DFT results

Task: estimate the GGA-PBEsol result for SnCu in P6/mmm (remark: doubtful).
Answer: DOS within ~0.2 eV of E<sub>F</sub> 0.395 states/eV per atom